Calculated properties

TeAsCl, S substitutional on Cl (S_Cl) in a sheet, substitution level 1/12 by DFT-LDA (remark: doubtful: it includes the strain energy of another functional's geometry) -> energy of substitution 1.73 eV